First-principles data

formula, symmetry, system, functional, result
RuCo5, "P-62m, no. 189", -, MACE-MPA-0 (machine-learned potential), C44 84.69 GPa; ν (Hill average) 0.291; longitudinal wave velocity of the polycrystalline aggregate 5.937 km s⁻¹; v_t (polycrystal) 3.221 km s⁻¹; Debye characteristic temperature from elastic data 475.5 K
Bi4Sb2S9, "Cm, no. 8", -, PET-OMat-S+D3(BJ) (machine-learned potential), ΔE_f -0.43 eV per atom
NaBCl4, "Cmcm, no. 63", -, r²SCAN, ΔE_f -1.42 eV per atom
Hf2PdSi2, C2/m, -, vdW-DF-cx, average DOS within approximately ±0.2 eV of the Fermi level 0.400 states/eV per atom
CuMoSe4, P-1, -, PBEsol+DMFT, largest long-lived d-shell local moment in the paramagnetic state 0.202 μB; largest instantaneous d-electron local moment 1.804 μB; quasiparticle mass enhancement 1.099
C2H5NO2, "P2_1, no. 4", external pressure of 4 GPa, r2SCAN+D3(BJ), calculated E_gap 5.60 eV
Pb4CdS3Se2, "R3m, no. 160", +0.75% equibiaxial strain in (11-20), SevenNet-l3i5 (machine-learned potential), ΔE vs. the undeformed cell 0.517 meV/atom; mean biaxial stress (tension positive) 0.390 GPa
InGa2BP4, "R3m, no. 160", -, r²SCAN, modulus of rigidity (Hill average) 51.28 GPa; Hill-averaged Young's modulus 129.0 GPa; C11 150.0 GPa; C12 54.91 GPa; C13 45.23 GPa